W(110) [Im-3m]/CuBr(110) [F-43m] stack by r2SCAN+rVV10 → minimum interfacial distance 2.55 angstrom, interface dipole potential -0.139 eV